* Mg14AlBi [P-6m2], (20-21) surface: LDA specific surface energy 0.7 J/m²